First-principles data

amorphous SiO2 on amorphous InGaZnO4, C on O's site with added H (charge +5; 5.2 Å into the amorphous InGaZnO4 from the interface; nearest its centre are C at 1.3 Å, H at 1.3 Å and O at 1.5 Å) in a stack by PBEsol on HSE06 geometries (remark: atoms' shifts narrowly missed their lab check; one small model of the interface; includes a wider rearrangement of the stack; an unsure alignment; atoms move off their sites) => initial-state contribution to the defect-induced Ga 2p binding-energy shift of an atom 4.0 Å from the defect's center 0.48 eV, initial-state ΔBE(O 1s) due to the defect (single atom, lower ΔBE of 2 site types 4.1 Å from defect center) -0.46 eV, initial-state O 1s core-electron binding energy shift (ΔCEBE) induced by the defect on one atom lying 4.1 Å from its centre, the higher in value of 2 classes at that radius 1.03 eV, initial-state contribution to the defect-induced O 1s binding-energy shift of an atom 4.2 Å from the defect's center 0.11 eV, initial-state contribution to the defect-induced Ga 2p binding-energy shift of an atom 4.3 Å from the defect's center 0.46 eV
SiO2 on the polar planes of GaN, Ga dangling bond (backed by three N) with Si in place of the Ga (charge +2; 1.3 Å into the GaN from the interface at the Ga face (0001) of GaN; nearest its centre are Si at 0.0 Å, N at 1.7 Å and N at 1.7 Å) in a stack by PBEsol on HSE06 geometries (remark: atoms' shifts narrowly missed their lab check; one small model of the interface) => initial-state Ga 2p BE shift due to the defect for the atom with the highest of 3 distinct values 3.2 Å from its center 1.16 eV, initial-state contribution to the defect-induced Ga 2p binding-energy shift of an atom 3.3 Å from the defect's center 1.11 eV, initial-state contribution to the defect-induced Ga 2p binding-energy shift of an atom 3.4 Å from the defect's center 1.03 eV, initial-state contribution to the defect-induced O 1s binding-energy shift of an atom 3.5 Å from the defect's center 1.17 eV, initial-state ΔBE(N 1s) due to the defect (single atom, lower ΔBE of 2 site types 3.6 Å from defect center) 0.82 eV, initial-state N 1s core-electron binding energy shift (ΔCEBE) induced by the defect on one atom lying 3.6 Å from its centre, the higher in value of 2 classes at that radius 0.88 eV